Calculated properties

- Co1 Ir1 Sb2 Ti2 (No. 115): r²SCAN energy of mixing from TiCoSb and TiIrSb in the F-43m structure 19.64 meV/atom